DFT results

AlHF(ads) → AlF(ads) + H(ads) on the Pt(111) surface | non-spin-polarized r2SCAN+rVV10//rev-vdW-DF2 in VASP (remark: the same calculation in rev-vdW-DF2 missed its lab check; these minima needn't be the lowest) | forward barrier from the local minimum just before the transition state 0.076 eV | reverse barrier from the local minimum just after the transition state 1.586 eV
dissociation of adsorbed Ni(C2H5)Cl to adsorbed NiCl and C2H5 on NiAl(100) | non-spin-polarized r2SCAN+rVV10//rev-vdW-DF2 in VASP (remark: the same calculation in rev-vdW-DF2 missed its lab check; these minima needn't be the lowest) | forward barrier from the local minimum just before the transition state 0.578 eV | reverse barrier from the local minimum just after the transition state 0.572 eV